Simulation summary

hydroxylated α-cristobalite SiO2(101) (single silanols, 4.9 OH/nm²), band of the umbrella of CH3 bonded to N (6 modes per cell) at the reacting site after the step Ge-O-H* + Hf(NMe2)4 → Ge-O-Hf(NMe2)3* + HNMe2 (earlier: GeCl4 binds at O-H and loses Cl as HCl, then H2O replaces the grafted group's Cl with OH, releasing HCl (three times)), in-plane cell area of 1.6 nm² by r²SCAN+rVV10 (remark: not checked against measurements; the product may have lower forms) => infrared intensity I⊥ (per cell, field perpendicular to the surface plane) 1.8 km/mol